r²SCAN predicts that intermetallic Zr4Ru2In5 (P2/m) has a colour CIELAB (L*) of 79, a colour CIELAB (a*) of -1, a colour CIELAB (b*) of 4 and a colour CIELAB (C*) of 4.
r²SCAN gives MgGeP (P-3m1) a colour CIELAB (L*) of 60, a colour CIELAB (a*) of -3, a colour CIELAB (b*) of -6 and a colour CIELAB (C*) of 6.
r²SCAN predicts that intermetallic Nb5Rh (Cmmm) has a colour CIELAB (L*) of 86, a colour CIELAB (a*) of 0.00, a colour CIELAB (b*) of 3 and a colour CIELAB (C*) of 3.
r²SCAN predicts that intermetallic NiPtCuZn (F-43m) has a colour CIELAB (L*) of 82, a colour CIELAB (a*) of -2, a colour CIELAB (b*) of 4 and a colour CIELAB (C*) of 4.
r²SCAN predicts that La2Pt4Al3 (Cmce) has a colour CIELAB (L*) of 76, a colour CIELAB (a*) of 3, a colour CIELAB (b*) of 4 and a colour CIELAB (C*) of 5.
r²SCAN predicts that intermetallic SrCaZnSn (F-43m) has a colour CIELAB (L*) of 78, a colour CIELAB (a*) of 8, a colour CIELAB (b*) of -5 and a colour CIELAB (C*) of 9.
r²SCAN gives intermetallic Ta2NbMn3 (P4/mmm) a colour CIELAB (L*) of 82, a colour CIELAB (a*) of -1, a colour CIELAB (b*) of 0.00 and a colour CIELAB (C*) of 1.
r²SCAN gives Zr3Pd4Ge2Si2 (Immm) a colour CIELAB (L*) of 75, a colour CIELAB (a*) of 0.00, a colour CIELAB (b*) of -2 and a colour CIELAB (C*) of 2.
r²SCAN predicts that Zr3RuB7 (Cmcm) has a colour CIELAB (L*) of 75, a colour CIELAB (a*) of 1, a colour CIELAB (b*) of 2 and a colour CIELAB (C*) of 2.
r²SCAN predicts that neodymium osmium boride (NdOs2B2) (Fddd) has a colour CIELAB (L*) of 77, a colour CIELAB (a*) of -3, a colour CIELAB (b*) of 8 and a colour CIELAB (C*) of 8.
r²SCAN gives intermetallic VNi2Cu (P4/mmm) a colour CIELAB (L*) of 82, a colour CIELAB (a*) of 0.00, a colour CIELAB (b*) of -3 and a colour CIELAB (C*) of 3.
r²SCAN gives intermetallic Sc4AuGa3 (P4/mmm) a colour CIELAB (L*) of 80, a colour CIELAB (a*) of -1, a colour CIELAB (b*) of 4 and a colour CIELAB (C*) of 4.
r2SCAN+rVV10 gives Tl2BiSbS4 (Imma) a colour CIELAB (L*) of 75, a colour CIELAB (a*) of 1, a colour CIELAB (b*) of -7 and a colour CIELAB (C*) of 7.
r2SCAN+rVV10 gives intermetallic Sr6IrPt (Amm2) a colour CIELAB (L*) of 76, a colour CIELAB (a*) of -1, a colour CIELAB (b*) of 9 and a colour CIELAB (C*) of 9.
r²SCAN predicts that lanthanum platinum gold antimonide (La2Pt3AuSb4) (P-4m2) has a colour CIELAB (L*) of 78, a colour CIELAB (a*) of -3, a colour CIELAB (b*) of 2 and a colour CIELAB (C*) of 3.
r2SCAN+rVV10 gives platinum telluride (PtTe2) (P63mc) a colour CIELAB (L*) of 78, a colour CIELAB (a*) of 2, a colour CIELAB (b*) of -5 and a colour CIELAB (C*) of 5.
r²SCAN predicts that MgPd14Ga (P4/mmm) has a colour CIELAB (L*) of 85, a colour CIELAB (a*) of 1, a colour CIELAB (b*) of 4 and a colour CIELAB (C*) of 4.
r²SCAN predicts that barium magnesium gold germanide (BaMg2AuGe) (I4mm) has a colour CIELAB (L*) of 80, a colour CIELAB (a*) of -2, a colour CIELAB (b*) of 2 and a colour CIELAB (C*) of 2.
r²SCAN gives barium zinc aluminum silicide (Ba2ZnAl4Si3) (P-4m2) a colour CIELAB (L*) of 79, a colour CIELAB (a*) of 0.00, a colour CIELAB (b*) of 1 and a colour CIELAB (C*) of 1.
r²SCAN gives intermetallic Ta6Mo5Ir (Immm) a colour CIELAB (L*) of 80, a colour CIELAB (a*) of 0.00, a colour CIELAB (b*) of 4 and a colour CIELAB (C*) of 4.
r²SCAN gives Sc3CuAl3Si2 (P-62m) a colour CIELAB (L*) of 79, a colour CIELAB (a*) of 1, a colour CIELAB (b*) of 2 and a colour CIELAB (C*) of 2.
r²SCAN gives intermetallic BaRh2Zn3 (P6/mmm) a colour CIELAB (L*) of 73, a colour CIELAB (a*) of 6, a colour CIELAB (b*) of -3 and a colour CIELAB (C*) of 6.
r²SCAN gives intermetallic LiY2Ir (Fm-3m) a colour CIELAB (L*) of 67, a colour CIELAB (a*) of 5, a colour CIELAB (b*) of 5 and a colour CIELAB (C*) of 7.
r²SCAN gives Ba4IrAu (I4/mcm) a colour CIELAB (L*) of 65, a colour CIELAB (a*) of 0.00, a colour CIELAB (b*) of 2 and a colour CIELAB (C*) of 2.
r²SCAN predicts that BaCa2Zn2Ge2 (R-3m) has a colour CIELAB (L*) of 73, a colour CIELAB (a*) of -4, a colour CIELAB (b*) of -5 and a colour CIELAB (C*) of 6.
r2SCAN+rVV10 predicts that Cs3Au2Br7 (I4/mmm) has a colour CIELAB (L*) of 37, a colour CIELAB (a*) of 13, a colour CIELAB (b*) of -5 and a colour CIELAB (C*) of 14.
r²SCAN predicts that intermetallic LiPdGa2 (Fm-3m) has a colour CIELAB (L*) of 78, a colour CIELAB (a*) of -1, a colour CIELAB (b*) of -6 and a colour CIELAB (C*) of 6.
r²SCAN predicts that Sr2NiPt3Sb4 (P-4m2) has a colour CIELAB (L*) of 72, a colour CIELAB (a*) of 2, a colour CIELAB (b*) of 8 and a colour CIELAB (C*) of 9.
r²SCAN gives intermetallic Sr5Ga5Bi (P-6m2) a colour CIELAB (L*) of 77, a colour CIELAB (a*) of 5, a colour CIELAB (b*) of -1 and a colour CIELAB (C*) of 5.
r²SCAN gives barium silver gold nitride (Ba8AgAu2N) (Cmmm) a colour CIELAB (L*) of 73, a colour CIELAB (a*) of 6, a colour CIELAB (b*) of 11 and a colour CIELAB (C*) of 13.
r²SCAN gives intermetallic Pt6CuZn5 (Immm) a colour CIELAB (L*) of 80, a colour CIELAB (a*) of 0.00, a colour CIELAB (b*) of 4 and a colour CIELAB (C*) of 4.
r²SCAN gives intermetallic LaY2Cu (P4mm) a colour CIELAB (L*) of 78, a colour CIELAB (a*) of 1, a colour CIELAB (b*) of 3 and a colour CIELAB (C*) of 3.